Calculations on Ag3 Cu1 Si2 Te8 Zn2 [C2] with DFT (PBEsol) yield a mixing energy relative to Cu2ZnSiTe4 and Ag2ZnSiTe4 in the I-42m structure of 3.974 meV per atom.